Calculated properties

| compound | symmetry | system | functional | remark | result |
|---|---|---|---|---|---|
| interstitial H near the interface of SiO2 on the polar faces of 4H-SiC (model 3) | - | 2.3 Å into the 4H-SiC from interface 2, the C face, (000-1), of 4H-SiC against SiO2, bonded to 1 C at charge +1, bonded to 3 Si at charge -1 | HSE | one site in one model; a metastable level; this method missed its lab check; includes rebonding | vertical charge transition level (charge 0 to +1) above the valence-band maximum of 4H-SiC 1.54 eV; Franck-Condon relaxation energy in charge state +1 after the vertical transition from 0 1.20 eV; configuration coordinate displacement ΔQ for the +1/0 transition 5.8 amu^½ Å |
| monoclinic HfO2 | P21/c | Mg on Hf's site next to Ta on Hf's site, in its lowest form at each charge | r²SCAN | the supercell may bias an open shell's anisotropy; not checked against measurements | minimum principal component of the elastic dipole tensor, charge state -2, Fermi level at the valence band maximum (positive for expansion) -6.5 eV; elastic dipole tensor, middle principal component, q = -2, E_F at VBM, positive if the defect expands the lattice -1.8 eV; largest elastic dipole eigenvalue at charge -2, Fermi energy at the valence-band maximum (positive if the lattice expands) 5.4 eV |
| reaction cyclo[CCCH2CCHCHCHCH]* → CH2CCHCHCHCHCC* on Al/Cu-terminated θ-CuAl2(101) | - | - | RPBE//rev-vdW-DF2 | not checked against measurements | surface reaction energy ΔE, each adsorbate in its own cell 0.42 eV |
| AlH2(a) → AlH(a) + H(a) on the Al-terminated (10-11) face of Ni2Al3 | - | - | harmonic transition-state theory on r²SCAN+rVV10//rev-vdW-DF2 | the same calculation in rev-vdW-DF2 missed its lab check on barriers | base-10 logarithm of the forward reaction rate constant in s⁻¹ at 200 °C 10.8; base-10 logarithm of the forward reaction rate constant in s⁻¹ at 300 °C 11.3; base-10 logarithm of the forward reaction rate constant in s⁻¹ at 400 °C 11.7; 300 °C reverse rate constant per site at unit coverages, log10(k/s⁻¹) 8.9 |
| amorphous-phase As2Se3 | - | reaction Se-Se + H2O → Se-OH + H-Se of one molecule with one Se-Se bond, one 2.36 Å Se–Se bond picked for a low transition state, attacked Se bonded to 1 Se and 1 As, leaving Se bonded to 1 Se and 1 As at 99° to the bond | rev-vdW-DF2 on r²SCAN+rVV10 geometries | the same calculation in r2SCAN+rVV10 missed its lab check on reaction energies; a learned potential made the glass | energy of reaction from the separated gas molecule and glass, negative when energetically favored 1.03 eV |
| SiBrCl3* → SiBrCl2* + Cl* on the Si/Ti-terminated C54-TiSi2(131) surface (lattice parameters a < b < c) | - | - | harmonic transition-state theory on RPBE//rev-vdW-DF2 | - | 300 °C reverse rate constant per site at unit coverages, log10(k/s⁻¹) -8.1; log10 of the reaction probability per gas-surface collision at 300 °C -5.3 |
| 4H-SiC | P63mc | vanadium (V, which isn't a vacancy) on Si's site next to interstitial H, 4H polytype, charge +2, on the Si site with 4 C at 1.88 to 1.89 Å, atom: V with 4 C at 1.89 to 2.06 Å, 1 H at 1.93 Å and 3 Si at 2.52 Å, part of the defect | r²SCAN ΔSCF | such values missed their lab check, which had only other elements | V 2p CLS vs. substitutional vanadium (V) on the Si site in charge state +1 0.35 eV; initial-state contribution to the V 2p core-level shift relative to vanadium (V, not a vacancy) substituting for Si at charge +1 0.43 eV; screening (final-state) component of the V 2p binding-energy shift vs. vanadium (V) substituting on the Si site, charge +1 -0.08 eV |
| wurtzite AlN | P63mc | O on N's site next to Zr on Al's site, charge +1, spin 1/2, about Cs symmetry, nucleus: Zr with 4 N at 2.04 to 2.69 Å and 1 O at 2.20 Å, part of the defect and with the most spin | HSE | hardly checked against measurements for such a metal; the orbital term is left out, and may be large; the isotropic part lacks core polarization | b(⁹¹Zr) (axial hf coupling, A∥ = a + 2b) 21.1 MHz |
| one Sc atom on free-standing monolayer 1T-PtSe2 with two Se vacancies, one in each face and as close as they can be | - | where it lands, in a periodic sheet of 46 atoms | r²SCAN+rVV10 | - | highest occupied molecular orbital (HOMO) energy with respect to the vacuum on the atom's side of the sheet -5.18 eV; LUMO level, with the atom-side vacuum level as zero -4.97 eV |
| gas-phase ligand exchange Co(acac)2 + Si2H6 → CoH(acac) + CH3C(O)CHC(CH3)OSiH2SiH3 | - | acac: acetylacetonate | ωB97X-D3(BJ) | - | S(products) − S(reactants) at 298 K and 1 bar 39.2 J/(mol K); ZPE contribution to the enthalpy of reaction -1.0 kJ/mol |
| hexagonal lanthanum oxide | No. 164 | Cu_La, growth conditions chosen to minimise the dopant's formation energy, chemical potentials of -0.62 eV (Cu) and -7.53 eV (La) referenced to the elements | r²SCAN with HSE06 band edges | a lower state may be missing; not checked against measurements | E_form at the VBM (q = -3) 11.09 eV |
| transition state for conversion of GaH(C2H5)2 and H2 into GaH2(C2H5) and C2H6 by homogeneous vapor-phase protonolysis | - | reaction path with 2S+1 = 1 | ωB97X-D3(BJ) | - | imag. freq. (abs. value) 1482 cm^-1; Ga–H distance for the extra bond between the two reactants 1.68 angstrom; Mayer bond order for the additional inter-reactant Ga-H bond 0.31; Hirshfeld group charge Q of the atoms originating from the first reactant 0.02 e |
| Ru(0001) surface with a (2×2) overlayer of O in hcp hollows at 0.25 ML coverage | - | band of the antisymmetric C-H stretch of CH3 bonded to O (2 modes per cell) at the reacting site after the step MeOH → OMe* + H* (MeOH dissociates at a bond to H), cell area 1.0 nm² | GGA-PBEsol | such values missed their lab check in r2SCAN+rVV10; the product may have lower forms | intensity-weighted mean harmonic frequency 3034 cm^-1 |
| GaP (gallium phosphide) | No. 216 | Ni_Ga at the P core of the 30° Shockley partial dislocation, Burgers vector 1/6⟨112⟩, line along ⟨110⟩, glide plane (111), core structure: glide set, with its core atoms paired along the line, one defect per 15.4 Å of line | r²SCAN | not checked against measurements | most stable charge state at the dislocation core with the Fermi level at mid-gap -1 e; lowest-formation-energy charge state in the bulk crystal, E_F at midgap -1 e; ε(0/-1) − E_VBM in the bulk 0.47 eV; ε(-1/-2) − E_VBM in the bulk 1.31 eV |
| gaseous MoCp2(OH) | - | name: bis(cyclopentadienyl)(hydroxo)molybdenum | G0W0@ωB97X-D3(BJ)//ωB97X-D3(BJ) | not checked against measurements | electron binding energy of occupied level 13, numbered downward from the highest with degenerate levels taken together 13.3 eV; electron binding energy of occupied level 14, numbered downward from the highest with degenerate levels taken together 13.8 eV; electron binding energy of occupied level 15, numbered downward from the highest with degenerate levels taken together 14.1 eV; electron binding energy of occupied level 16, numbered downward from the highest with degenerate levels taken together 14.4 eV; electron binding energy of occupied level 17, numbered downward from the highest with degenerate levels taken together 17.6 eV; electron binding energy of occupied level 18, numbered downward from the highest with degenerate levels taken together 18.0 eV |
| one Pb atom on free-standing monolayer 1T-HfS2 with one S vacancy in the upper face | - | - | RPBE on r²SCAN+rVV10 geometries | the same calculation in r2SCAN+rVV10 missed its lab check | depth of the deepest binding site below the free-atom energy (positive if bound) 2.33 eV; relative energy of the permeation transition state (reference: isolated atom) 2.39 eV; energy at the most stable site relative to an adatom on the pristine sheet -0.81 eV; ΔE_TS for passing through the sheet (ref. adatom on pristine sheet) 3.91 eV |
| amorphous oxide with a metal composition of In:Ga:Zn = 2:3:1 | - | In atom (bonded to 5 O; 3.38 Å from the defect) at an O vacancy (charge +2; the missing O was bonded to 1 In and 2 Ga; nearest metals Ga at 2.4 Å, In at 2.5 Å, Ga at 3.4 Å, In at 3.4 Å and Ga at 3.4 Å) | r²SCAN | not checked against measurements; a learned potential made the glass; includes a lasting rearrangement of the glass; without the cell's charged background, about 0.2 eV higher per unit of positive charge; with the core hole its sign may differ | In 1s binding energy shift in the initial-state approximation, relative to the In mean in the pristine film 0.05 eV; ΔE_B(In 1s, initial state) with respect to the same site in the defect-free cell 0.03 eV |
| otherwise clean (10-10)-oriented InN surface | - | reaction Ga(CH3)3(g) + NH2* → NH(Ga(CH3)2)* + CH4(g) (exchange with a surface group; the two bonds swap partners) at a surface In atom, with an H-terminated N neighbour, 1.61 nm² supercell | transition-state theory on rev-vdW-DF2//r²SCAN+rVV10 | not checked against measurements; a barrierless path may exist; a higher saddle may lie on the way; a lower path may exist; the surface rearranged as it relaxed | base-10 logarithm of the per-site rate (s⁻¹, per free site) of barrier crossing from the gas at 1 Torr and 400 °C -3.6; base-10 logarithm of the per-site rate (s⁻¹, per free site) of barrier crossing from the gas at 1 Torr and 550 °C -2.8; base-10 logarithm of the per-site rate (s⁻¹, per free site) of barrier crossing from the gas at 1 Torr and 700 °C -2.3; base-10 logarithm of the rate constant (s⁻¹) at 400 °C, with the adsorbed state as the initial state -1.6; base-10 logarithm of the rate constant (s⁻¹) at 550 °C, with the adsorbed state as the initial state 1.3; base-10 logarithm of the rate constant (s⁻¹) at 700 °C, with the adsorbed state as the initial state 3.2 |
| β-silicon nitride | - | B_Si, neutral charge state, 1 unpaired electron, defect concentration 1 × 10²⁰ cm⁻³, T = 300 K, RTA | r²SCAN + T-matrix and Boltzmann transport | this method missed its lab check; leaves out scattering by the defect's spin or reorientation; this method makes the pure crystal's conductivity far too high | frequency below which phonons carry 50% of the heat 4.1 THz; phonon mean free path at 50% cumulative thermal conductivity 360 nm |
| ZnInGaO4 (indium gallium zinc oxide) | No. 160 | Ce_In, modeled as ordered, q = +1 defects at 1E20/cm³, 300 K, single-mode relaxation-time approximation, no phonon scattering by electrons or holes | PBEsol (partly with r²SCAN force constants) + T-matrix and Boltzmann transport | the same calculation in r2SCAN missed its lab check on dopants that give free carriers; the defect's scattering is probably a little low; the real, disordered material conducts heat much less well | frequency below which phonons carry 50% of the heat 1.6 THz; phonon mean free path at 50% cumulative thermal conductivity 190 nm |
| zircon-type hafnium silicate | - | (V_O–La_Hf) defect complex, charge 0, spin 1/2, about Cs symmetry, nucleus: Si with 3 O at 1.61 to 1.62 Å, with the most spin | PBEsol on HSE06 geometries | this charge is never the stable one; the isotropic part lacks core polarization | ²⁹Si Fermi contact term -514 MHz; silicon-29 dipolar hyperfine coupling constant (A∥ − A_iso)/2 -39.7 MHz |
| PtAl2 (platinum dialuminide) | No. 225 | vacancy-mediated cobalt diffusion, occupying the Al lattice site, associated with a missing Al atom | PBEsol on r²SCAN geometries | not checked against measurements; activation energies built on it missed their lab check | activation energy for migration in the [1-10] direction 1.39 eV; upper-bound activation energy for migration in three dimensions 1.41 eV; E_saddle,max (solute hops) − E_min (solute–vacancy pair) 1.39 eV |
| Ag atom dissolved interstitially in amorphous AlN | - | charge +1, Fermi level at the gap centre, ⟨lowest-energy site⟩ averaged over the simulation cells | r²SCAN+rVV10 on r²SCAN geometries | not checked against measurements; a learned potential made the glass; the glass settled further in some cells | dissolution energy relative to bulk Ag 1.86 eV; dissolution energy with respect to a free Ag atom -1.32 eV |
| the reaction Co(Me-amd)2* → Co(Me-amd)* + Me-amd* on Co/Si-terminated CoSi(100) precovered with 6.4 Cl per nm² | - | 1.56 nm² cell, Me-amd: N,N'-dimethylacetamidinate | harmonic transition-state theory on r²SCAN+rVV10//rev-vdW-DF2 | the same calculation in rev-vdW-DF2 missed its lab check on clean surfaces' barriers; the barrier may be far too high, as the path may not begin at the reactant's lowest pose; no saddle, and the path may rise further; the slab's lower magnetic state isn't used; may be too fast, as any rise to the separated fragments isn't counted; may be bound too weakly, as this method favours another spin; DFT didn't follow the whole path | log10 γ (reaction probability per gas-phase collision with the surface, no blocking by the layer, 300 °C) 0.0 |